Calculated properties

compound & symmetry & system & theory & remark & formation enthalpy [eV] \\
\hline
ordered Ga$_{0.5}$Al$_{0.5}$P & P$\bar{4}$m2 & neutral $\mathrm{V_{Ga}}$, 32-atom supercell, referenced to the pure elements & DFT-PBE & doubtful: it includes the strain energy of another functional's geometry & 4.5 \\
Ca1 F2 & Pnma & neutral $\mathrm{V_{Ca}}$, in the fluorine-rich limit, using a cell of 24 atoms & SevenNet-0 (machine-learned potential) & - & 1.3 \\
ordered Sn$_{0.5}$Ge$_{0.5}$O$_2$ & Pnc2 & neutral $\mathrm{V_{O}}$ (next to 1 Ge and 2 Sn), 24-atom supercell, referenced to the pure elements & DFT-PBEsol & - & 3.8 \\
Al1 In2 N3 & P3m1 & neutral $\mathrm{In_{Al}}$ (site 2 of 2), 36-atom supercell, referenced to the pure elements & MACE-MPA-0 (machine-learned potential) & - & 2.2 \\
Sn1 Te1 Zr1 & P4/nmm & neutral $\mathrm{Te_{Zr}}$, 24-atom supercell, referenced to the pure elements & revPBE & doubtful: it includes the strain energy of another functional's geometry & 4.5 \\
Nb2 Si8 Ta1 Zr1 & C222 & neutral $\mathrm{V_{Si}}$ (next to 3 Nb, 9 Si and 2 Zr), 36-atom supercell, referenced to the pure elements & r2SCAN+rVV10 & doubtful: it includes the strain energy of another functional's geometry & 1.9 \\
Ag10 Cu2 Sb1 Sn3 & Pm & neutral $\mathrm{Sb_{Sn}}$ (site 3 of 3), 32-atom supercell, referenced to the pure elements & revPBE & doubtful: it includes the strain energy of another functional's geometry & 0.2 \\
MgCdZn4O6 & P2/m & neutral Cd-on-Zn antisite (site 2 of 2), 24-atom cell, from the pure elements & DFT-PBEsol & - & 1.3 \\
C1 W1 Zr1 & P3m1 & neutral $\mathrm{H_{i}}$, 27-atom supercell, referenced to the pure elements & DFT-PBE & doubtful: it includes the strain energy of another functional's geometry & -0.6 \\
C3 Nb1 Ta1 V1 & P$\bar{1}$ & neutral $\mathrm{Nb_{Ta}}$, 24-atom supercell, referenced to the pure elements & DFT-r2SCAN & doubtful: it includes the strain energy of another functional's geometry & 0.1 \\
ordered Sn$_{0.2}$Si$_{0.8}$C & R3m & neutral $\mathrm{Sn_{Si}}$ (site 1 of 4), 40-atom supercell, referenced to the pure elements & PET-OMat-S+D3(BJ) (machine-learned potential) & - & 2.5 \\
Mg1 O1 & - & neutral $\mathrm{V_{O}}$, in the magnesium-rich limit, using a cell of 32 atoms & PET-OMat-S+D3(BJ) (machine-learned potential) & - & 1.5 \\
GaBPAs & R3m & neutral Ga-on-As antisite, 28-atom cell, from the pure elements & DFT (LDA) & doubtful: it includes the strain energy of another functional's geometry & 1.0 \\
beta-Sn$_3$N$_4$ & - & neutral $\mathrm{V_{N}}$ (site 2 of 2), in the nitrogen-rich limit, using a cell of 28 atoms & LAK & doubtful: it includes the strain energy of another functional's geometry & 1.7 \\
B1 N1 & Fmm2 & neutral $\mathrm{V_{N}}$, in the boron-rich limit, using a cell of 24 atoms & DFT (LDA) & doubtful: it includes the strain energy of another functional's geometry & 5.5 \\
As2 Ga3 Sb1 & P3m1 & neutral $\mathrm{Ga_{i}}$, 24-atom supercell, referenced to the pure elements & DFT-PBEsol & doubtful: it includes the strain energy of another functional's geometry & 1.4 \\
ordered Hf$_{0.6}$Ti$_{0.4}$N & R$\bar{3}$m & neutral $\mathrm{V_{Hf}}$ (site 1 of 2), 40-atom supercell, referenced to the pure elements & DFT-PBE & doubtful & 2.1 \\
Ni1 Si1 V1 & F$\bar{4}$3m & neutral vanadium self-interstitial, 24-atom supercell, referenced to the pure elements & MACE-MPA-0 (machine-learned potential) & - & 0.2 \\
Cd1 Ga1 In1 Se4 & I$\bar{4}$ & neutral $\mathrm{Li_{i}}$, 35-atom supercell, referenced to the pure elements & SevenNet-0 (machine-learned potential) & - & -2.0 \\
Ge5SiN8 & I-4 & neutral Si interstitial, 28-atom cell, from the pure elements & AM05 & doubtful: it includes the strain energy of another functional's geometry & 5.1 \\
ordered CdS$_{0.75}$Se$_{0.25}$ & P3m1 & neutral $\mathrm{S_{i}}$, 32-atom supercell, referenced to the pure elements & DFT-r2SCAN & - & 1.5 \\
Cl2 Mo1 P2 W1 & P3m1 & neutral $\mathrm{V_{Cl}}$ (next to 3 W), (0001) biaxial strain ε = +2.25%, 24-atom cell, relative to the pure elements & rev-vdW-DF2 & doubtful: it includes the strain energy of another functional's geometry & 2.9 \\
ordered Ni$_2$Ge$_{0.5}$Si$_{0.5}$ & Pmn2$_1$ & neutral $\mathrm{Si_{Ni}}$ (site 4 of 4), 24-atom supercell, referenced to the pure elements & PET-OMat-S (machine-learned potential) & - & 1.5 \\
NiTi2 & Fm-3m & neutral Ni vacancy, 24-atom cell, Ni-rich & PW91 & - & 1.9 \\